{"compound": "(100)-oriented monoclinic PdAgO2 surface", "space_group": "C2/m", "system": "5.7 Å thick film", "method": "DFT (PBEsol)", "E_vac − E_VBM [eV]": 4.46}
{"compound": "okayamalite (Ca2B2SiO7)", "system": "(100) face, 3.5 Å thick film", "method": "HSE06 hybrid DFT", "E_vac − E_VBM [eV]": 7.00}
{"compound": "(010)-oriented monoclinic K2SrZn2S4 surface", "space_group": "C2/m", "system": "8.0 Å thick film", "method": "r2SCAN meta-GGA", "E_vac − E_VBM [eV]": 4.29}
{"compound": "(001)-oriented monoclinic Pb4SSe2Te surface", "space_group": "C2/m", "system": "21.3 Å thick film", "method": "HSE06@PBE", "E_vac − E_VBM [eV]": 5.34}
{"compound": "Rb2AuCuTe2", "system": "thin film exposing the (100) face, ~8 Å thick, indexed on the ordered crystal's axes, outermost Rb replaced by Tl", "method": "TASK", "E_vac − E_VBM [eV]": 4.58}
{"compound": "Be2CdSe3", "space_group": "Fdd2", "system": "(010) surface, 5.8 Å film", "method": "PBEsol+D3", "E_vac − E_VBM [eV]": 5.72}
{"compound": "(100)-oriented orthorhombic Ca2PtO4 surface", "space_group": "Pbam", "system": "8.6 Å thick film", "method": "vdW-DF-C09", "E_vac − E_VBM [eV]": 3.91}
{"compound": "(001)-oriented monoclinic CaZnP surface", "space_group": "C2/m", "system": "12.5 Å thick film", "method": "rSCAN", "E_vac − E_VBM [eV]": 3.10}
{"compound": "CaAg2S2", "space_group": "P-3m1", "system": "(11-20) surface, 10.3 Å film", "method": "WC", "E_vac − E_VBM [eV]": 4.78}
{"compound": "PtSnSe", "space_group": "Pca21", "system": "(100) surface, 6.3 Å film", "method": "r2SCAN meta-GGA", "E_vac − E_VBM [eV]": 4.54}
{"compound": "monoclinic W2S3Te", "space_group": "P2/m", "system": "two-dimensional (2D) nanosheet, 3-layer-thick film", "method": "HSE06+D3", "remark": "doubtful", "E_vac − E_VBM [eV]": 4.70}
{"compound": "monoclinic InSbSTe2", "space_group": "Pm", "system": "two-dimensional (2D) nanosheet, 1-layer slab", "method": "DFT-LDA", "remark": "doubtful", "E_vac − E_VBM [eV]": 5.54}
{"compound": "(100)-oriented orthorhombic CdHg2Se2Te surface", "space_group": "Cmc21", "system": "13.2 Å thick film", "method": "r2SCAN+D3(BJ)-ATM", "E_vac − E_VBM [eV]": 5.55}
{"compound": "Li2PbF6", "space_group": "P-31m", "system": "(11-20) surface, 7.6 Å film", "method": "HSE06 hybrid DFT", "E_vac − E_VBM [eV]": 9.16}
{"compound": "(11-20)-oriented hexagonal LiTaO2 surface", "space_group": "P63/mmc", "system": "7.2 Å thick film", "method": "r2SCAN meta-GGA", "E_vac − E_VBM [eV]": 3.11}
{"compound": "HfSSe", "system": "two-dimensional (2D) nanosheet", "method": "DFT (PBEsol)", "E_vac − E_VBM [eV]": 5.70}
{"compound": "tetragonal HfGeO4 (hafnium germanate)", "space_group": "P-421m", "system": "(100) face, 9.2 Å thick film", "method": "DFT-LDA", "E_vac − E_VBM [eV]": 7.51}
{"compound": "monoclinic Hf3Zr2S4Se6", "space_group": "Cm", "system": "two-dimensional (2D) nanosheet, 1-layer slab", "method": "r2SCAN+D3(BJ)+SOC", "E_vac − E_VBM [eV]": 5.98}
{"compound": "KRhF6", "system": "thin film exposing the (11-20) face, thickness t ≈ 8 Å", "method": "HSE06 hybrid DFT", "E_vac − E_VBM [eV]": 9.75}
{"compound": "(010)-oriented orthorhombic HfTi2SiO8 surface", "space_group": "Cmm2", "system": "9.7 Å thick film", "method": "DFT (PBEsol)", "E_vac − E_VBM [eV]": 7.00}
{"compound": "orthorhombic GdSI", "space_group": "Pmmn", "system": "two-dimensional (2D) nanosheet, 2-layer-thick film", "method": "rVV10+SOC", "E_vac − E_VBM [eV]": 6.35}
{"compound": "Rb2NiSb2", "system": "thin film exposing the (100) face, slab thickness of about 7 Å, surface indexed in the ordered cell", "method": "HSE12", "E_vac − E_VBM [eV]": 3.13}
{"compound": "Tl4SSe", "space_group": "C2/m", "system": "(010) surface, 4.4 Å film", "method": "HSE06 hybrid DFT", "E_vac − E_VBM [eV]": 4.64}
{"compound": "(11-20)-oriented trigonal Al4AsSb3 surface", "space_group": "P3m1", "system": "10.6 Å thick film", "method": "EV93", "E_vac − E_VBM [eV]": 4.71}
{"compound": "(100)-oriented tetragonal SrNbNO2 surface", "space_group": "I4cm", "system": "11.1 Å thick film", "method": "HLE17", "E_vac − E_VBM [eV]": 6.30}
{"compound": "In2VO5", "space_group": "Cmcm", "system": "(001) surface, 15.4 Å film", "method": "r2SCAN meta-GGA", "E_vac − E_VBM [eV]": 5.29}
{"compound": "HgSbP", "space_group": "P3m1", "system": "(11-20) surface, 5.8 Å film", "method": "EV93", "E_vac − E_VBM [eV]": 4.12}
{"compound": "(10-10)-oriented trigonal Cs2KI3 surface", "space_group": "P-3m1", "system": "13.6 Å thick film", "method": "EV93", "E_vac − E_VBM [eV]": 5.04}
{"compound": "(110)-oriented tetragonal Pb5SSe2Te2 surface", "space_group": "I4mm", "system": "8.8 Å thick film", "method": "HSE06 hybrid DFT", "E_vac − E_VBM [eV]": 4.92}
{"compound": "ScSe2", "system": "Y_{Sc} center in a sheet, on 1 of 12 sublattice sites", "method": "HSE06 hybrid DFT", "E_vac − E_VBM [eV]": 6.68}
{"compound": "(11-20)-oriented rhombohedral Tl2MnSnCl6 surface", "space_group": "R-3", "system": "14.8 Å thick film", "method": "r2SCAN meta-GGA", "remark": "not the ground state", "E_vac − E_VBM [eV]": 5.79}
{"compound": "(110)-oriented monoclinic Sr2Sn3O8 surface", "space_group": "C2/m", "system": "11.1 Å thick film", "method": "r2SCAN meta-GGA", "E_vac − E_VBM [eV]": 5.66}